Calculated properties

We ran r2SCAN meta-GGA on Na diffusion by exchange with a vacancy in RuSi (ruthenium monosilicide) [Pm-3m] (Ru-site species + V_Ru pair, chemical-potential range cut off by elemental precipitation or spontaneous vacancies, stability against other compounds not imposed) (remark: this method missed its lab check; an upper bound; sensitive to the numerical settings; diffusion in real samples may be far faster) and found that its activation energy of diffusion with equilibrium vacancies (Ru-rich) is 4.51 eV and its activation energy of diffusion with equilibrium vacancies (Si-rich) is 4.24 eV.